Calculated properties

Calculations on the band of the O-H stretch of weakly hydrogen-bonded OH bonded to Si (the higher in wavenumber of 2 such; 2 modes per cell) at the reacting site before the step O-H* + Hf(OEt)4 → O-Hf(OEt)3* + EtOH on alpha-cristobalite SiO2 (101) surface carrying 4.9 × 10¹⁴ single silanols/cm² (lateral cell size 1.6 nm²) with PBEsol (remark: not checked against measurements) yield an out-of-plane IR intensity per cell of 3.4 km/mol.
Calculations on the band of the bend of OH bonded to two Al (the 3rd highest in wavenumber of 4 such; 4 modes per cell) at the reacting site after the step O-H* + MoCl5 → O-MoCl4* + HCl on hydroxylated α-Al2O3(0001) (15.3 bridging OH/nm²) (lateral cell size 1.4 nm²) with rev-vdW-DF2 (remark: not checked against measurements; the product may have lower forms) yield an out-of-plane IR intensity per cell of 70 km/mol.
Calculations on the band of the antisymmetric C-H stretch of CH3 bonded to N (one mode per cell) at the reacting site after the step N-Hf(NH2)(NEtMe)2* + NH3 → N-Hf(NH2)2(NEtMe)* + HNEtMe (earlier: Hf(NEtMe)4 binds at N-H and loses NEtMe as HNEtMe, then NH3 replaces the grafted group's NEtMe with NH2, releasing HNEtMe) on β-Si3N4(0001) with 6.0 NH2 and 6.0 NH per nm² (1.5 nm² cell) with PBEsol (remark: not checked against measurements; the product may have lower forms) yield an out-of-plane IR intensity per cell of 1.9 km/mol.
With r²SCAN+rVV10, we obtain for the band of the wag of CH2 bonded to Al and C (mixed with the rock of CH3 bonded to C; 2 modes per cell) at the reacting site after the step O-H* + AlEt3 → O-AlEt2* + C2H6 on hydroxyl-terminated monoclinic HfO2(-111) with 2.3 terminal and 2.3 bridged OH per nm² (lateral cell size 1.3 nm²) (remark: not checked against measurements; the product may have lower forms) an out-of-plane IR intensity per cell of 3.8 km/mol.
With rev-vdW-DF2, we obtain for the band of the rock of CH3 bonded to N (mixed with the rock of CH3 bonded to C; the higher in wavenumber of 2 such; one mode per cell) at the reacting site after the step Si-H* + Hf(NEtMe)4 → Si-NEtMe* + HfH(NEtMe)3 on hydrogen-terminated silicon (100)-(2×1) with one hydrogen atom at each end of every dimer (lateral cell size 1.2 nm²) (remark: not checked against measurements; the product may have lower forms) an out-of-plane IR intensity per cell of 3.9 km/mol.
With r²SCAN+rVV10, we obtain for the band of the umbrella of CH3 bonded to C (mixed with the C-C stretch of CH2 bonded to C and Ru; scissor of CH2 bonded to C and Ru; the lower in wavenumber of 2 such; one mode per cell) at the reacting site after the step Ru(dmbd)(CO)3 → Ru(dmbd)(CO)2* + CO* (dmbd = 2,3-dimethylbutadiene) on clean (110) surface of molybdenum (lateral cell size 1.1 nm²) (remark: not checked against measurements; the product may have lower forms) an out-of-plane IR intensity per cell of 0.0 km/mol.
Calculations on the band of the rock of CH3 bonded to Si (mixed with the antisymmetric Si-C stretch of CH3 bonded to Si; the lower in wavenumber of 2 such; 3 modes per cell) at the reacting site after the step SiMe3(NMe2) → SiMe3* + NMe2* on clean (111) surface of rhodium (lateral cell size 1.0 nm²) with rev-vdW-DF2 (remark: not checked against measurements; the product may have lower forms) yield an out-of-plane IR intensity per cell of 0.7 km/mol.
With r²SCAN+rVV10, we obtain for the band of the twist of CH2 bonded to C and three Ru (mixed with the wag of CH2 bonded to C and three Ru; one mode per cell) at the reacting site before the step Et* + H* → C2H6 (earlier: C2H6 dissociates at a bond to H) on bare Ru(0001) (1.0 nm² cell) (remark: not checked against measurements) an out-of-plane IR intensity per cell of 0.5 km/mol.
Calculations on the band of the O-H stretch of OH bonded to Ge (4 modes per cell) on OH/H-terminated Ge(100)-(2×1) (one of each per dimer, all OH on the same side of the dimer row) (lateral cell size 1.3 nm²) with r²SCAN+rVV10 (remark: not checked against measurements) yield an out-of-plane IR intensity per cell of 65 km/mol.
Calculations on the band of the In-O stretch of OH bonded to In and Zn (mixed with the Al-O stretch of O bonded to Al, Ga and In; Ga-O stretch of O bonded to Al, Ga and In; 2 modes per cell) at the reacting site after the step O-H* + O-AlMe2* → (O)2AlMe* + CH4 (earlier: AlMe3 monomer binds at O-H and loses Me as CH4) on amorphous InGaZnO4 with 6.9 OH/nm² (lateral cell size 1.2 nm²) with rev-vdW-DF2 (remark: not checked against measurements; one small patch, and a learned potential made the glass; the product may have lower forms) yield an out-of-plane IR intensity per cell of 35 km/mol.
With PBEsol, we obtain for the band of the S-H stretch of weakly hydrogen-bonded SH2 bonded to Zn (the highest in wavenumber of 4 such; one mode per cell) on H2S/zb-ZnS(110) (one molecule per top-layer Zn, 1/3 dissociated into SH and H) (lateral cell size 1.2 nm²) (remark: not checked against measurements) an out-of-plane IR intensity per cell of 20 km/mol.